DFT results

## CdSnCl6 (R-3), (11-20) surface, 9.4 Å film
LDA results
remark: doubtful: it includes the strain energy of another functional's geometry
surface energy γ: 0.3 J m-2

## In₃AlN₂As₂(010) surface (Cm), 3.6 Å thick
r²SCAN results
⟨dNN⟩: 2.085 Å
slab thickness between the outermost nuclei: 3.755 Å
minimum nearest-neighbour distance: 1.781 Å

## MnAu4Al2 (I4/mmm), neutral Al vacancy, 28-atom cell
N12 results
remark: doubtful
total magnetic moment per cell: 0.335 μB

## In₂AsPS₄Se₄ (C2)
GGA-PBEsol results
atomic volume: 26 Å³/atom

## ScIn3S6 (P21/m), Sn substituting for Sc, 1 in 4
optPBE-vdW results
remark: doubtful: it includes the strain energy of another functional's geometry
substitution energy E_sub: 4.2 eV

## O3-NiO₂, sheet, 4L
HSE12 results
electron affinity χ: 6.8 eV

## YGa₄(100) surface (Imma), 8.8 Å thick
GGA-PBEsol results
surface energy γ: 1.0 J m-2

## Fe2PdMnCo5 (Cm)
HSE06 results
calculated energy band gap: 0.0 eV

## RbWCl6 (R-3m), (11-20) surface, 14.2 Å film
r²SCAN results
average DOS within approximately ±0.2 eV of the Fermi level: 1.435 states/eV per atom

## IrO₂ (Pa-3)
r2SCAN+SOC results
average DOS within approximately ±0.4 eV of the Fermi level: 0.585 states/eV per atom

## Ta₃NbPd₈ (Immm)
LDA results
calculated energy band gap: 0.0 eV

## In₂Ga₃As₄Sb (I-4m2)
PET-MAD-S 1.6+D3(BJ) (machine-learned potential) results
lowest ω_opt(Γ) (< 0 if imaginary): 34.16 cm⁻¹

## Zr2PdAl, (110) film, about 11 Å thick
HISS results
average DOS within approximately ±0.2 eV of the Fermi level: 0.444 states/eV per atom

## Y₆AsN₂S₂ (C2/m)
SevenNet-0 (machine-learned potential) results
bulk modulus B: 78 GPa

## Ba₂LaTi₃O₉ (P2/m), substitutional Nb impurity at the Ti site (site 2 of 2), 1 out of 6
HSE06 results
substitution energy E_sub: 2.0 eV

## Ti₆N₂O (P-31m), neutral Ti vacancy, 27-atom cell, chemical potentials of the pure elements
HSE06 results
remark: doubtful: it includes the strain energy of another functional's geometry
defect formation enthalpy ΔHf: 4.0 eV